DFT results

K2AgSbO4 (space group I-4) by PBEsol+D3 -> volume 17.5 Å³/atom
Cd3ZnSe3Te (space group Pm), -1.6% biaxial strain in the (010) plane by PET-MAD-S 1.6 (machine-learned potential) -> volume 28.3 Å³/atom
ordered Hf₀.₅Zr₀.₅TaGe (space group I4mm) by r²SCAN+SOC -> volume 18.4 Å³/atom
LuS₂ (space group C2/m) by MACE-MPA-0+D3(BJ) (machine-learned potential) -> volume 21.1 Å³/atom
Au₂In₃Ag (space group R3m) by DFT (PBEsol) -> volume 22.3 Å³/atom
Si₂CGe (space group P6₃mc), -1.5% equibiaxial strain in (0001) by r²SCAN+D3(BJ) -> volume 14.7 Å³/atom
CdHf3N4 (space group Pm-3m) by BEEF-vdW -> volume 12.1 Å³/atom
N₃SO₂F (space group Cc) by rVV10 (remark: doubtful: two programs disagree under rVV10) -> volume 14.0 Å³/atom